Compound  Space group  System  Theory  Remark  E_f [eV atom⁻¹]
Ti2ZrNbGe2Si6  C222  -  PET-MAD-S 1.6 (machine-learned potential)  -  -0.48
orthorhombic Na2LiGaAs2  Cmce, orthorhombic  -  DFT-PBE  -  -0.56
FeNiTlTeS  C2221  -  RPBE  not the ground state; doubtful: it includes the strain energy of another functional's geometry  -0.14
MgCdZn2O4  Pm  -  DFT (LDA)  -  -1.89
trigonal CoSO  P3m1, trigonal  2D sheet, number of layers: 1  DFT (LDA)  doubtful: it includes the strain energy of another functional's geometry  -0.61
rhombohedral TiNbC2  R-3m, rhombohedral  -  DFT-PBE  doubtful: it includes the strain energy of another functional's geometry  -0.78
rhombohedral Lu2AlGaO6  R3, rhombohedral  -  DFT-r2SCAN  -  -3.23
trigonal In3Ga2AlAsN5  P3m1, trigonal  -  DFT (LDA)  doubtful: it includes the strain energy of another functional's geometry  -0.37